First-principles data

RPBE on r²SCAN+rVV10 geometries run on ferroelectric o-phase (Pca21) Hf0.5Zr0.5O2 (111) layer between two grounded Ru (0001) contacts, 6 cation planes thick, ordered alloy, hcp Ru strained to fit the film, abrupt single-domain model, polarization counted from cubic fluorite, with 1/2 O added for each outermost cation at its top interface, polarized away from the top interface (remark: the same calculation in HSE06 missed its lab check) finished: conduction-band offset from the electrode Fermi level (P away from the interface) = 2.07 eV, electron barrier height for polarization directed toward the interface = 1.84 eV, p-type SBH (polarization away from the interface) = 2.05 eV, E_F − E_V at the interface that the polarisation points towards = 2.28 eV
PBEsol on r²SCAN+rVV10 geometries run on a shorted capacitor of polar (Pca21) Hf0.5Zr0.5O2 (001) between Mo(110) electrodes, 8 cation planes thick, ordered alloy, bcc Mo strained to fit the film, abrupt single-domain model, polarization counted from cubic fluorite, with 1/2 O removed and 1/2 F added for each outermost cation at its top interface, polarized away from the top interface (remark: the same calculation in HSE06 missed its lab check) finished: conduction-band offset from the electrode Fermi level (P away from the interface) = 1.31 eV, electron barrier height for polarization directed toward the interface = 1.20 eV, p-type SBH (polarization away from the interface) = 2.73 eV, E_F − E_V at the interface that the polarisation points towards = 2.84 eV